Calculated properties

## diamond cubic Si (Fd-3m), interstitial nickel atom
DD-RSH-CAM results
distance from the Ni atom to its nearest neighbour, Si (charge +1): 2.32 Å
distance from the Ni atom to its nearest neighbour, Si (charge 0): 2.29 Å

## bare Mo(110), reaction Mo(NtBu)2(NMe2)2 → Mo(NtBu)(NMe2)2* + NtBu* (Mo(NtBu)2(NMe2)2 = bis(tert-butylimido)bis(dimethylamido)molybdenum) at a full inhibitor layer of trimethoxy(propyl)silane (bound by Si(nPr)(OMe)3 → SiC5H13O2* + CH2O* + ½ H2; 2.0 per nm²), less one molecule per cell,, 1.54 nm² cell, gas at 10 Pa
transition-state theory on r2SCAN+rVV10 results
remark: not checked against measurements; a structure isn't fully relaxed; from a constrained structure, not a true saddle; the inhibitors move aside, over an unknown barrier; the top may be a constrained point on the way into the layer; with estimated vibrations
log10 of the prefactor of the reaction from the adsorbed state in s⁻¹ (250 °C): 9.9
log10 of the rate constant of the reaction from the adsorbed state in s⁻¹ (250 °C): -26.5

## bare ruthenium(0001), reaction [C2H5O]* + Ru(tmm)(CO)3 → [C2H5O]Ru(tmm)(CO)2* + CO (Ru(tmm)(CO)3 = tricarbonyl(trimethylenemethane)ruthenium) at a full inhibitor layer of ethanol (bound by EtOH → C2H5O* + ½ H2; 5.7 per nm²), A = 1.57 nm², P = 10 Pa
transition-state theory on rev-vdW-DF2//r2SCAN+rVV10 results
remark: not checked against measurements; from a constrained structure, not a true saddle; the final products' energy is unknown; with estimated vibrations
log10 of the net rate per site in s⁻¹, ignoring competing reactions (150 °C): -43.9
log10 of the net rate per site in s⁻¹, ignoring competing reactions (250 °C): -35.7
log10 of the net rate per site in s⁻¹, ignoring competing reactions (350 °C): -30.2

## a-InGaZnO4 functionalized with OH at 6.9 groups/nm², intact adsorbed Sn(NMe2)4, coverage 0.86 × 10¹⁴ cm⁻²
r2SCAN on r2SCAN+rVV10 geometries results
remark: one small patch, and a learned potential made the glass; the surface is metastable, as it has a lower form; at best metastable, as a reacted form is lower
shift of the vacuum level by the adsorbate (relative to the adsorbate-free surface): -0.84 eV

## gas-phase dissociative ionization e⁻ + AlCl(NMe2)2 → Al(NMe2)2 + Cl⁺ + 2 e⁻
PBE0-D3(BJ)//ωB97X-D3(BJ) results
remark: not checked against measurements
thermochemical threshold energy at 0 K: 18.09 eV

## quartz (SiO2) (P3221), substitutional gallium impurity at the silicon site, charge +1, spin 1, about C1 symmetry, nucleus: Ga with 4 O at 1.74 to 1.93 Å, part of the defect, 1.89 Å from the atom with the most spin
r2SCAN on HSE06 geometries results
remark: HSE06, which gave the structure, may spread the hole too far
quadrupole coupling eQVzz/h of ⁶⁹Ga: -49.9 MHz
net spin on the atom (in its Voronoi cell): -0.015 electrons

## c-BN, substitutional cobalt impurity at the boron site, defect density 1e20 cm-3, -1 charge state, 3 unpaired spins, electron-phonon scattering not included
PBEsol (partly with r2SCAN force constants) + T-matrix and Boltzmann transport results
remark: the same calculation in r2SCAN missed its lab check on dopants that give free carriers; the defect's scattering is probably a little low; leaves out scattering by the defect's spin or reorientation
mean phonon-defect scattering rate from the force-constant change alone (3 THz): 0.088 ns⁻¹
mean phonon-defect scattering rate from the force-constant change alone (4 THz): 0.29 ns⁻¹
mean phonon-defect scattering rate from the force-constant change alone (6 THz): 1.8 ns⁻¹
mean phonon-defect scattering rate from the force-constant change alone (8 THz): 8.0 ns⁻¹
mean phonon-defect scattering rate from the force-constant change alone (12 THz): 150 ns⁻¹
mean phonon-defect scattering rate from the force-constant change alone (16 THz): 130 ns⁻¹

## Si0.5Ge0.5(100)-(2×1), with one Cl on each dimer atom, after adsorbing 13.1 O per nm², 1.23 nm² cell
HSE06//r2SCAN+rVV10 results
remark: a rebuilt layer, which a real surface needn't reach; one random arrangement of the alloy; r2SCAN+rVV10 missed its lab check on level shifts
highest occupied level of the slab's upper half (relative to vacuum): -5.99 eV
lowest unoccupied level of the slab's upper half (relative to vacuum): -4.32 eV

## one Al atom on a substrate-free InSe single layer with an isolated Se vacancy in the uppermost Se plane
RPBE on r2SCAN+rVV10 geometries results
remark: the same calculation in r2SCAN+rVV10 missed its lab check; a lower state that displaces an atom of the sheet isn't counted
binding energy (at its deepest site, against the free atom, positive if bound): 1.72 eV
energy relative to an adatom on the pristine sheet (at its deepest site): -0.82 eV

## the gas-phase dissociative electron attachment e⁻ + MoO2Cl2(SMe2) → MoOCl2(SMe2) + O⁻
ωB97M-V//ωB97X-D3(BJ) results
remark: not checked against measurements; a ground state's spin is unsure
thermochemical threshold energy at 0 K: 3.71 eV

## reaction of an adsorbed chlorine atom with NH3* to produce surface-bound NH2 and HCl species on the Si-terminated C49-TiSi2(021) facet (unit cell with a < c < b)
RPBE//rev-vdW-DF2 results
activation barrier from the separately adsorbed reactants: 0.91 eV

## the reaction CH3NH* → CH2NH* + H* on Ni-terminated δ-Ni2Si(100) (axes b < a < c)
harmonic transition-state theory on r2SCAN+rVV10//rev-vdW-DF2 results
remark: the same calculation in rev-vdW-DF2 missed its lab check on barriers
log10 of the forward rate constant in s⁻¹ (200 °C): 4.7
log10 of the forward rate constant in s⁻¹ (300 °C): 6.1
log10 of the forward rate constant in s⁻¹ (400 °C): 7.1
log10 of the backward rate constant in s⁻¹ (300 °C, per site at unit coverages): 9.4

## reaction SiH2CH2CHCH2* → CH2CHCH2* + SiH2* on Si-terminated IrSi(011) (axes b < a < c)
rev-vdW-DF2 results
C-Si distance in the transition state (breaking bond): 2.24 Å
magnitude of the transition state's imaginary frequency (rigid slab): 130 cm-1
net Bader charge on the adsorbate in the transition state: 0.22 e
zero-point correction to the forward barrier: -0.01 eV

## the reaction CH3N(C)CH2CH2N(CH3)CH3* → CH3N(C)CH2CH2N(CH2)CH3* + H* on Al/Ni-terminated NiAl(110)
r2SCAN+rVV10//rev-vdW-DF2 results
remark: the same calculation in rev-vdW-DF2 missed its lab check
activation barrier from the adsorbed reactant: 1.36 eV

## 4H-SiC(0001) with a monolayer of OH (one on each top-layer Si), etch step (*C)3Si(OH) + HF(g) + H2O(g) → (*C)3SiF + H2O(g) + H2O(g) (HF replacing OH, with H2O as the proton's relay), 0.98 nm² supercell
transition-state theory on rev-vdW-DF2//r2SCAN+rVV10 results
remark: r2SCAN+rVV10 missed its lab check on barriers; on the hexagonally stacked one of this polytype's two terraces
log10 of the rate constant of crossing the barrier in s⁻¹ (from the adsorbed state, 25 °C): -14.8
log10 of the rate constant of crossing the barrier in s⁻¹ (from the adsorbed state, 250 °C): -3.9
log10 of the rate constant of crossing the barrier in s⁻¹ (from the adsorbed state, 600 °C): 1.8

## B3 AlAs, interstitial tungsten atom
r2SCAN results
remark: the spin is unsure; a lower state may be missing
unpaired electrons (charge +3): 3
unpaired electrons (charge +2): 2
unpaired electrons (charge +1): 1
unpaired electrons (charge 0): 0.0
local moment on the W atom (charge +3, in its PAW sphere): 2.04 μB
local moment on the W atom (charge +2, in its PAW sphere): 1.36 μB